DFT results

LaAgZn2 in Pnma, (001) surface, 15.3 Å film by SevenNet-l3i5 (machine-learned potential) => surface energy 0.50 J/m^2
alpha-PbO in P4/nmm by DFT-HSE06 => computed largest spacing between adjacent energy levels near the Fermi level 1.887 eV, computed energy gap between occupied and unoccupied states 1.887 eV [experimental value: band gap 1.9 eV (tetragonal, indirect)]
Pt3Cu(10-10) surface in R-3m, 3.9 Å thick by PET-MAD-S 1.6 (machine-learned potential) => surface energy 1.98 J/m^2
Co13Ni3 in Amm2 by vdW-DF2 => average DOS within approximately ±0.4 eV of the Fermi level 1.067 states/eV per atom, DOS spin polarization near E_F -52.91 %, max. atomic spin moment m_s 1.593 μ_B
Ba2Pt3Zn6(10-10) surface in P-62m, 20.3 Å thick by DFT-HSE06 => workfunction 2.77 eV
α-uranium trioxide(10-10) surface in P-3m1, 16.3 Å thick by rVV10+U => surface energy 0.87 J/m^2
BaAu4Bi in F-43m, Sr substituting for Ba, 12.5% Sr by HISS => average DOS within approximately ±0.4 eV of the Fermi level 0.229 states/eV per atom
BaBe2ZnB2O6F2 in P-3, N substituting for O, 5.56% N by DFT-PBEsol => total spin magnetic moment of the cell 1 μ_B, max. atomic spin moment m_s 0.443 μ_B